- CuIn₄Ni (No. 123), (101)-oriented surface, film thickness 3.6 Å: HSE06 hybrid DFT (remark: doubtful: it includes the strain energy of another functional's geometry) γ_surf 0.77 J m-2
- BaGaGeH (No. 156), (112̄0)-oriented surface, film thickness 10.8 Å: DFT (PBEsol) EA 3.25 eV
- GaSrZn₃ (No. 107), neutral point defect v_Zn (4-fold site), 25-atom simulation cell: HISS average DOS within approximately ±0.4 eV of the Fermi level 0.375 states/eV per atom
- CaNi₂P₄ (No. 70), (010)-oriented surface, film thickness 4.6 Å: PBEsol+DMFT largest long-lived d-shell local moment in the paramagnetic state 0.044 μ_B, largest equal-time local magnetic moment of any d shell 0.943 μ_B, mass enhancement m*/m 1.121
- Br₄KOOs, point defect Na_K in a sheet, 1 of 4 replaced: r2SCAN meta-GGA (remark: doubtful) average DOS within approximately ±0.4 eV of the Fermi level 0.543 states/eV per atom
- aluminate sodalite Al₆Cd₄O₁₂Te, neutral point defect v_Cd, 46 atoms per supercell, pure elements as reference: r2SCAN meta-GGA formation energy 5.99 eV
- IrRu₃ (No. 194): HSE06 hybrid DFT calculated Eg 0.00 eV
- AsBaBeH (No. 156): DFT (PBEsol) C44 50.89 GPa, Poisson's ratio from the Hill-averaged bulk and shear moduli 0.196, longitudinal sound velocity vl (polycrystalline) 4.793 km s⁻¹, polycrystalline shear wave velocity 2.946 km s⁻¹, Debye temperature from elastic wave velocities 369.9 K
- Se₆TeZn₇ (No. 44): r2SCAN meta-GGA length of lattice vector a 4.055 Å, lattice constant b 28.38 Å, lattice constant c 5.721 Å
- Fe2TlSe2 (I4/mmm), (100) surface, 3.6 Å film: TM average DOS within approximately ±0.2 eV of the Fermi level 0.456 states/eV per atom, spin polarisation of the electronic states near the Fermi level -10.34 %, maximum site-projected spin moment 2.595 μ_B
- C₂TaZr (No. 59): DFT (PBEsol) volume 11.7 Å^3/atom
- M-GdO₄Ta, point defect F_O (4-fold site), 1 of 16 replaced: r2SCAN meta-GGA calculated max. energy gap near EF 4.176 eV, calculated highest occupied to lowest unoccupied eigenvalue gap 0.039 eV
- ZrNi2Ge3 (I4/mmm), (001) surface, 11.9 Å film: r2SCAN meta-GGA average nearest-neighbor distance 2.416 Å, slab thickness between the outermost nuclei 9.745 Å, minimum distance between any two atoms 2.241 Å
- La₂Ni₃Si₄Zn (No. 115), neutral point defect Si_Ni (4-fold site), 30-atom simulation cell: r2SCAN meta-GGA average DOS within approximately ±0.4 eV of the Fermi level 0.334 states/eV per atom
- Li₂MgS₂Se₂Sn (No. 7): r2SCAN meta-GGA calculated Eg 2.66 eV
- ordered HfS₀.₂₅SeTe₀.₇₅ (No. 1), neutral point defect v_Hf (next to 2 S and 4 Se), 24 atoms per supercell, pure elements as reference: PET-OMat-S (machine-learned potential) (remark: doubtful: it includes the strain energy of another functional's geometry) formation energy 6.04 eV